Calculated properties

## Ba<sub>4</sub>Bi<sub>2</sub>Pt (space group I-42d, tetragonal), temperature: 600, bands: hse06, carriers: electrons, doping: 19
strained cells' stresses (r2SCAN+rVV10) results
longitudinal modulus, as AMSET was given it: 47 GPa

## AsCuSeTe (space group Pnma, orthorhombic), temperature: 600, bands: hse06, carriers: electrons, doping: 19
strained cells' stresses (r2SCAN+rVV10) results
longitudinal modulus, as AMSET was given it: 71 GPa

## Ag<sub>2</sub>SiTe<sub>4</sub>Zn (space group I-4, tetragonal), temperature: 900, bands: hse06, carriers: holes, doping: 19
strained cells' stresses (r2SCAN+rVV10) results
longitudinal modulus, as AMSET was given it: 73 GPa

## AlAuGeTe<sub>4</sub> (space group I-4, tetragonal), temperature: 600, bands: hse06, carriers: holes, doping: 19
strained cells' stresses (r2SCAN+rVV10) results
longitudinal modulus, as AMSET was given it: 60 GPa

## Cu2CdSiTe2S2 (space group C2)
strained cells' stresses (r2SCAN) results
longitudinal modulus, as AMSET was given it: 101 GPa

## Sb<sub>2</sub>Te<sub>3</sub> (antimony telluride) (space group Pnma, orthorhombic), temperature: 600, bands: hse06, carriers: electrons, doping: 19
strained cells' stresses (r2SCAN+rVV10) results
longitudinal modulus, as AMSET was given it: 40 GPa

## B<sub>2</sub>CS (space group I-42d, tetragonal)
strained cells' stresses (r2SCAN) results
longitudinal modulus, as AMSET was given it: 517 GPa

## ordered Sn<sub>0.5</sub>Ge<sub>0.5</sub>Te (space group P2/m, monoclinic)
strained cells' stresses (r2SCAN) results
longitudinal modulus, as AMSET was given it: 36 GPa

## NaInSb3As (space group Pnma), temperature: 300, bands: hse06, carriers: electrons, doping: 19
strained cells' stresses (r2SCAN) results
longitudinal modulus, as AMSET was given it: 44 GPa

## Cu3AgSnP10 (space group R3m), temperature: 600, bands: hse06, carriers: electrons, doping: 19
strained cells' stresses (r2SCAN) results
longitudinal modulus, as AMSET was given it: 131 GPa

## ZnSiSb2 (space group I-42d), temperature: 600, bands: hse06, carriers: holes, doping: 19
strained cells' stresses (r2SCAN) results
longitudinal modulus, as AMSET was given it: 104 GPa

## Bi<sub>2</sub>InNi<sub>3</sub>YZr<sub>2</sub> (space group Imm2, orthorhombic), temperature: 900, bands: hse06, carriers: electrons, doping: 19
strained cells' stresses (r2SCAN+rVV10) results
longitudinal modulus, as AMSET was given it: 197 GPa

## ordered BeSn<sub>0.5</sub>Ge<sub>0.5</sub>P<sub>2</sub> (space group I-4, tetragonal)
strained cells' stresses (r2SCAN) results
longitudinal modulus, as AMSET was given it: 167 GPa

## AlSbTe (space group Pnma, orthorhombic), temperature: 600, bands: hse06, carriers: electrons, doping: 19
strained cells' stresses (r2SCAN) results
longitudinal modulus, as AMSET was given it: 45 GPa

## Al<sub>2</sub>As<sub>4</sub>SnZn (space group I-4, tetragonal), temperature: 300, bands: hse06, carriers: electrons, doping: 19
strained cells' stresses (r2SCAN) results
longitudinal modulus, as AMSET was given it: 123 GPa

## 6H-GaP (space group P63mc), temperature: 300, bands: hse06, carriers: holes, doping: 19
strained cells' stresses (r2SCAN) results
longitudinal modulus, as AMSET was given it: 165 GPa